| crystal | space group | functional | result |
|---|---|---|---|
| Sr3SbI3 | I4132 | HSE | calculated bandgap energy 2.30 eV |
| Ti4Ni2Pt3 | Cmmm | r²SCAN | formation energy per atom -0.78 eV atom⁻¹ |